Ta diffusion in bulk Ru; DFT-r2SCAN (remark: this method missed its lab check); total activation energy for diffusion: 5.10 eV
bulk diffusion of Sn in Mo; RPBE (remark: the same calculation in r2SCAN missed its lab check); total activation energy for diffusion: 3.72 eV
Ru diffusion along the coincidence interface of Rh(111) with β-Si3N4(0001), matched at 25:3 surface cells, rotated by 30°, Si3N4 strained by 2% and 2%; DFT-PBEsol (remark: the same calculation in r2SCAN missed its lab check; an idealized interface); Q along [-101] (formation + migration): 3.35 eV; Q along [1-21] (formation + migration): 3.35 eV
C diffusion in bulk W; RPBE (remark: the same calculation in r2SCAN missed its lab check); total activation energy for diffusion: 1.48 eV
N diffusion along the coincidence interface of Cu(111) with N-terminated WC-type TaN(0001), surface cell ratio 4:3, misorientation 30°, ε1 = -0.6% and ε2 = -0.6% in TaN; RPBE (remark: the same calculation in r2SCAN missed its lab check; an idealized interface); Q along [-101] (formation + migration): 0.91 eV; Q along [1-21] (formation + migration): 0.91 eV; minimum activation energy over directions, referenced to bulk diffusion: 0.05 eV; difference between grain-boundary and bulk activation energies plus segregation energy (lowest-barrier direction): -0.05 eV
F interface diffusion at the Ir(111) ∥ α-quartz SiO<sub>2</sub>(0001) CSL interface (O-terminated), surface cell ratio 13:4, misorientation 13.9°, ε1 = -0.4% and ε2 = -0.4% in SiO<sub>2</sub>; RPBE (remark: the same calculation in r2SCAN missed its lab check; an idealized interface; metastable, as the host can rebuild around the defect; some host atoms leave their sites in the lowest form; the defect probably lies lower away from the interface); Q along [-101] (formation + migration): 1.35 eV; Q along [1-21] (formation + migration): 1.35 eV; minimum activation energy over directions, referenced to bulk diffusion: -1.45 eV; difference between grain-boundary and bulk activation energies plus segregation energy (lowest-barrier direction): -5.41 eV
diffusion of Mn along the fcc Ir Σ5 (310)[001] symmetric tilt GB; RPBE (remark: the same calculation in r2SCAN missed its lab check; may depend on the cell's width); Q along [001] (formation + migration): 1.92 eV; minimum activation energy over directions, referenced to bulk diffusion: -2.07 eV; difference between grain-boundary and bulk activation energies plus segregation energy (lowest-barrier direction): -2.16 eV
Cl transport along the Σ7 symmetric tilt grain boundary of fcc Rh (boundary plane (321), tilt axis [-111]); DFT-PBEsol (remark: the same calculation in r2SCAN missed its lab check); Q along [-111] (formation + migration): 1.90 eV; Q along [1-45] (formation + migration): 2.00 eV; minimum activation energy over directions, referenced to bulk diffusion: -1.28 eV; difference between grain-boundary and bulk activation energies plus segregation energy (lowest-barrier direction): -2.89 eV
Cu diffusion along the Σ13 (510)[001] symmetric tilt grain boundary in fcc Al; DFT-PBEsol (remark: the same calculation in r2SCAN missed its lab check); Q along [001] (formation + migration): 0.42 eV
Co diffusion along the Σ19 (331)[1-10] symmetric tilt grain boundary in fcc Cu; DFT-r2SCAN (remark: this method missed its lab check); Q along [1-10] (formation + migration): 1.21 eV; Q along [11-6] (formation + migration): 1.31 eV; minimum activation energy over directions, referenced to bulk diffusion: -0.78 eV; difference between grain-boundary and bulk activation energies plus segregation energy (lowest-barrier direction): -0.79 eV
Si diffusion along the coincidence interface of Ir(111) with Si-terminated 3C-SiC(111), surface cell ratio 4:3, misorientation 30°, ε1 = 1.9% and ε2 = 1.9% in SiC; DFT-r2SCAN (remark: this method missed its lab check; an idealized interface); Q along [-101] (formation + migration): 3.19 eV; Q along [1-21] (formation + migration): 3.19 eV; minimum activation energy over directions, referenced to bulk diffusion: -0.03 eV; difference between grain-boundary and bulk activation energies plus segregation energy (lowest-barrier direction): -0.71 eV
Cl diffusion along the coincidence interface of Cu(111) with bcc Ta(110), matched at 14:10 surface cells, rotated by 10.2°, Ta strained by 3.1% and -2.7%; DFT-PBEsol (remark: the same calculation in r2SCAN missed its lab check; an idealized interface); Q along [-101] (formation + migration): 2.10 eV; Q along [1-21] (formation + migration): 2.10 eV; minimum activation energy over directions, referenced to bulk diffusion: 0.50 eV; difference between grain-boundary and bulk activation energies plus segregation energy (lowest-barrier direction): -0.77 eV
O diffusion along the coincidence interface of Mo(110) with TiN(001), surface cell ratio 12:10, misorientation 26.2°, ε1 = -1.9% and ε2 = -4.1% in TiN; RPBE (remark: the same calculation in r2SCAN missed its lab check; an idealized interface); Q along [-111] (formation + migration): 1.18 eV; Q along [1-12] (formation + migration): 1.18 eV
Zn diffusion along the coincidence interface of Rh(111) with Ti-terminated TiN(111), matched at 16:13 surface cells, rotated by 13.9°, TiN strained by -0.4% and -0.4%; DFT-PBEsol (remark: the same calculation in r2SCAN missed its lab check; an idealized interface; metastable, as the host can rebuild around the defect); Q along [-101] (formation + migration): 3.43 eV; Q along [1-21] (formation + migration): 3.43 eV; minimum activation energy over directions, referenced to bulk diffusion: -0.39 eV; difference between grain-boundary and bulk activation energies plus segregation energy (lowest-barrier direction): -0.54 eV
C diffusion along the coincidence interface of Ru(0001) with N-terminated WC-type TaN(0001), surface cell ratio 16:13, misorientation 13.9°, ε1 = 2.2% and ε2 = 2.2% in TaN; DFT-PBEsol (remark: the same calculation in r2SCAN missed its lab check; an idealized interface); Q along [2-1-10] (formation + migration): 1.65 eV; Q along [01-10] (formation + migration): 1.65 eV; minimum activation energy over directions, referenced to bulk diffusion: 0.07 eV; difference between grain-boundary and bulk activation energies plus segregation energy (lowest-barrier direction): -0.53 eV
Nb self-diffusion along the Σ5 (310)[001] symmetric tilt grain boundary in bcc Nb; RPBE (remark: the same calculation in r2SCAN missed its lab check); Q along [001] (formation + migration): 0.25 eV
Ta self-diffusion along the Σ7 (321)[-111] symmetric tilt grain boundary in bcc Ta; RPBE (remark: the same calculation in r2SCAN missed its lab check; metastable, as the host can rebuild around the defect); Q along [-111] (formation + migration): 2.02 eV
Th diffusion along the coincidence interface of Ir(111) with TiN(001), surface cell ratio 16:11, misorientation 4.3°, ε1 = 3.6% and ε2 = 0.3% in TiN; DFT-PBEsol (remark: the same calculation in r2SCAN missed its lab check; an idealized interface); Q along [-101] (formation + migration): 3.32 eV; Q along [1-21] (formation + migration): 3.32 eV; minimum activation energy over directions, referenced to bulk diffusion: -0.06 eV; difference between grain-boundary and bulk activation energies plus segregation energy (lowest-barrier direction): -2.05 eV
hydrogen diffusion along the CSL heterointerface of Cu(111) and Al-terminated α-phase Al<sub>2</sub>O<sub>3</sub>(0001), surface cell ratio 13:4, misorientation 13.9°, ε1 = -4.2% and ε2 = -4.2% in Al<sub>2</sub>O<sub>3</sub>; DFT-PBEsol (remark: the same calculation in r2SCAN missed its lab check; an idealized interface; the cell's two interfaces act on each other across the thin layer); Q along [-101] (formation + migration): 0.51 eV; Q along [1-21] (formation + migration): 0.51 eV; minimum activation energy over directions, referenced to bulk diffusion: 0.10 eV; difference between grain-boundary and bulk activation energies plus segregation energy (lowest-barrier direction): -0.42 eV